Calculated properties

According to MACE-MPA-0 (machine-learned potential), BaPb₂MgO (space group No. 123) has a formation energy from the elements of -0.66 eV atom⁻¹.
According to vdW-DF-cx, LaYGeMoO₈ (space group No. 82) has a hole effective mass mh* harmonically averaged over directions of 2.694 m0.
At the rVV10 level, VSe2 (space group R3m) (at 3 GPa) shows an electronic DOS in a window of about ±0.2 eV centered on the Fermi energy of 0.442 states/eV per atom, a ⟨vF⟩ of 1.922 10⁵ m/s, a spin polarization near EF of -63.03 % and a largest on-site spin moment of 0.856 μB.
At the r2SCAN level, Ga₂AlP₂As (space group No. 119) (under 4 GPa) shows a relative volume change of -4.225 %.
At the PBEsol+DMFT level, CrMn2Ni (space group P4/mmm) (-0.75% uniaxial strain along [100]) shows a largest long-lived d-shell local moment in the paramagnetic state of 3.415 μB and a largest instantaneous d-electron local moment of 3.606 μB.
According to HSE06, BaScAgSe₃ (space group No. 63) (lattice fixed to that of BaYAgSe₃) (remark: without LO-TO splitting) has a highest phonon wavenumber at q = 0 (without LO–TO splitting) of 220 cm^-1.
According to MACE-MPA-0 (machine-learned potential), In₄AlN₅ (space group No. 160) has a cell volume per atom of 15.0 Å³/atom.
At the revTPSS level, LiNbO3-type MgTiO3 (space group R3c) shows an electron effective mass of 1.85 m0.
At the HSE12s level, In₃Ga₂AlAs₆ (space group No. 156) shows a calculated minimum direct energy gap of 0.815 eV.
At the RPA@r2SCAN level, WAl (space group No. 141) (remark: doubtful: it includes the strain energy of another functional's geometry) shows a formation energy from the elements of -0.02 eV atom⁻¹.
At the PET-OMat-S (machine-learned potential) level, Cr₂MoRh₉ (space group No. 164) (remark: without LO-TO splitting) shows a highest phonon wavenumber at q = 0 (without LO–TO splitting) of 245 cm^-1.
At the PET-OMat-S (machine-learned potential) level, β-Ga₂Se₃ (space group No. 9) (+3% biaxial strain parallel to (010)) shows an E(ε) − E(0) of 10.17 meV per atom and an average in-plane stress (σxx + σyy)/2 (tensile > 0) of 1.937 GPa.